Simulation summary

hafnium mercury carbide Hf9Hg5C8 (space group C2/m) / r²SCAN / formation energy: -0.8 eV atom⁻¹
W3Al intermetallic (space group P4/nmm) / PBEsol / formation energy: 0.0 eV atom⁻¹
MnIr3Ga2 (space group Immm) / r²SCAN / formation energy: -0.5 eV atom⁻¹
Al1 Au1 Ga1 Ni1 Th1 (space group P4/nmm) / r²SCAN / formation energy: -0.7 eV atom⁻¹
Ba7Ga3 intermetallic (space group P63mc) / r2SCAN+rVV10 / formation energy: -0.2 eV atom⁻¹
barium lanthanum oxide BaLa2O4 (space group P3m1) / r2SCAN+rVV10 / formation energy: -3.5 eV atom⁻¹
Li2 Na1 Nb1 O12 Si4 (space group P2/c) / r²SCAN / formation energy: -2.8 eV atom⁻¹
sodium yttrium silicide NaY3Si4 (space group Pmmn) / r²SCAN / formation energy: -0.7 eV atom⁻¹